Crystal; Symmetry; Case; Functional; Remark; Substitution energy [eV]
AuCa₂Sr₂; C2/m; Ba on the Sr site, 1 out of 12; PBEsol; doubtful: the cells may differ in a second way, such as a distortion that only some of them made, so their differences needn't come from the stated change; 0.06
Ca3Mg2Ga; C2/m; Cd substituting for Ga, 1 in 6; LDA; doubtful: it includes the strain energy of another functional's geometry; 0.33
Sr3PdP4; Immm; Ba substituting for Sr (8-fold site), 1 in 12; HSE06; doubtful: it includes the strain energy of another functional's geometry; -0.04
delta′-dititanium nitride; I4₁/amd; La on the Ti site, 1 out of 20; PBEsol; -; 3.35
MoAl5; C2/c; Mn substituting for Al (next to 9 Al and 3 Mo), 1 in 30; r2SCAN; -; -0.09
4Ha-niobium diselenide; -; Ag on the Nb site (site 3 of 3), 1 out of 12; PET-MAD-S 1.6 (machine-learned potential); doubtful: it includes the strain energy of another functional's geometry; 3.94
Bi₄STe₅; P1; Cd on the Bi site (site 4 of 4), 1 out of 12; HSE06+D3(BJ); -; 0.36
GaIr₆Ru; P4/mmm; Ge on the Ga site, 1 out of 4; r2SCAN+SOC; doubtful: it includes the strain energy of another functional's geometry; 0.84
Al₂Zn₂Ca; Cmme; Ge on the Al site (5-fold site), 1 out of 12; r2SCAN; -; -0.55
ReTaS₄; P1̄; Cl on the S site (site 3 of 4), 1 out of 24; optB88-vdW; doubtful: it includes the strain energy of another functional's geometry; -0.34
CaRhSi; P4/nmm; Ni substituting for Si, 1 in 8; optB86b-vdW; doubtful: it includes the strain energy of another functional's geometry; 1.77
AlIn₂ScN₄; Amm2; Hf on the Sc site, 1 out of 4; optB86b-vdW; doubtful: it includes the strain energy of another functional's geometry; 0.39
Si₈Ge₃Sn₅; P1; B on the Si site (site 5 of 8), 1 out of 16; BEEF-vdW; doubtful: it includes the strain energy of another functional's geometry; 0.79
Nb5Si3; Fmmm; Bi substituting for Nb (4-fold site), 1 in 20; r2SCAN; -; 5.93
cubic perovskite NbBaO₃; -; Zn on the Nb site, 1 out of 8; vdW-DF-cx; doubtful: it includes the strain energy of another functional's geometry; 2.20
SnGa₄Zn₃La₂; C222; Al on the Ga site (site 2 of 3), 1 out of 12; PBEsol; -; 0.19